First-principles data

With HSE06, we obtain for C_O in the a-HfO2/a-SiO2 stack between TiN(001) contacts with 1.7 excess O per nm² (in the electrode's outer plane at interface 2 (with the amorphous SiO2), at a site bonded to 1 Si + 1 Ti, 8.6×10¹³ per cm²) (remark: one site in one model; the defect moves or rebonds away from this site; includes a wider rearrangement of the stack; not checked against measurements) a formation energy for an electron chemical potential equal to the electrode Fermi level, using graphite and gas-phase O2 molecules as references of 6.39 eV.